First-principles data

Within r2SCAN+U, Li2FeVO4 (space group I-4m2) is found to have a computed minimum direct energy gap of 0.95 eV.
Cu9Co8Se16 (space group I-42m) was studied in PBEsol, where its ΔEf equals -0.15 eV/atom.
FeRu2 (space group Cmcm) was studied in r2SCAN, where its ΔEf equals 0.09 eV/atom.
HfVF6 (space group R-3) was studied in r2SCAN, where its maximum local moment m_max equals 2.26 Bohr magnetons, its magnetization equals 0.00 T and its FM stabilisation energy against the most favourable competing order equals -2 meV per magnetic atom.
YTiN2 (space group P1) was studied in r2SCAN, where its V/N equals 12.3 A^3/atom.
SrCaMoTe4 (space group P2/m) was studied in r2SCAN+rVV10, where its V/N equals 31.2 A^3/atom.
Within r2SCAN, CoIrZn2 (space group I4/mmm) is found to have a maximum local moment m_max of 1.87 Bohr magnetons, a magnetization of 0.00 T, an unsigned degree of spin polarisation at EF of 0.00 % and a FM stabilisation energy against the most favourable competing order of -41 meV per magnetic atom.
Within HSE06, TcAs4 (space group Cc) is found to have a V/N of 19.1 A^3/atom.
AlV(BO3)2 (space group R-3) was studied in r2SCAN+U, where its ρ equals 3.84 g/cc and its energy above the lowest-energy combination of other phases equals 0 meV per atom.
Within r2SCAN, pyrite platinum dinitride is found to have a V/N of 9.3 A^3/atom.
MgCr2ZrTe5 (space group Pmn21) was studied in r2SCAN+rVV10 (remark: the magnetic order is undecided), where its net magnetic moment μ equals 0.80 Bohr magnetons per atom.
Within r2SCAN+rVV10, TlGeSe (space group R-3m) is found to have a bulk elastic modulus of 34 GPa.